Calculated properties

Rb2Ag2ZrSeS3 (P1) by r2SCAN+rVV10 -> nearest neighbours (Zr–S) 2.42 Å, nearest neighbours (Ag–S) 2.56 Å, nearest neighbours (Zr–Se) 2.56 Å, nearest neighbours (Rb–S) 3.47 Å
La8Si5ON14 (P-1) by r²SCAN -> mean electron effective mass 6.50 electron masses
barium rhodium titanium oxide Ba4RhTi3O12 (P3m1) by r²SCAN -> elastic constant (C11) 246 GPa, elastic constant (C12) 87.8 GPa, elastic constant (C13) 68.1 GPa, elastic constant (C33) 258 GPa, elastic constant (C44) 59.1 GPa, elastic constant (C14) -3.1 GPa
C13H10N4O (P-1) by r2SCAN + spin-orbit coupling -> r2SCAN gap with the coupling 3.19 eV